Calculated properties

Crystal; Space group; System; observed; Theory; Result
YNiRh4; Cmmm, orthorhombic; -; -; SevenNet-l3i5 (machine-learned potential); K0 181 GPa
InAlPAs; R3m; (11-20) surface, 4.0 Å film; -; DFT (LDA); calculated minimum direct energy gap 1.950 eV
rutile TiO2; P42/mnm; (001) surface, 7.4 Å film; -; DFT-PBEsol; "avg. NN distance rNN 1.861 Å; separation of the film's two opposite outermost atomic planes 5.892 Å; minimum distance between any two atoms 1.796 Å"
silver(11-20) surface; R-3m, rhombohedral; 7.2 Å film; bulk Ag (phase not stated): band gap 0 eV (a metal, no gap); SCC-DFTB (tight binding); calculated band gap Eg 0.00 eV
famatinite-type Cu3AsSe4; -; -; -; SCAN; electronic DOS in a window of about ±0.4 eV centered on the Fermi energy 0.323 states/eV per atom
YSc2N3; C2/m, monoclinic; barium atom occupying an yttrium lattice site (Ba_Y), 1 in 5; -; MACE-MPA-0 (machine-learned potential); substitutional energy 5.99 eV
HfSnO4; Cmmm, orthorhombic; neutral hafnium monovacancy (V_Hf), 24-atom cell; -; DFT-PBE; "average outward displacement of the defect's nearest neighbors 0.160 Å; maximum atomic displacement in the host lattice 0.185 Å"
aluminum nitride(10-10) surface; -; 13.5 Å film; AlN (P63mc): ionisation energy 9.5 eV (air-exposed epitaxial film, unchanged after sputter and anneal, synchrotron ARUPS); DFT (LDA); ionization potential (IP) 5.87 eV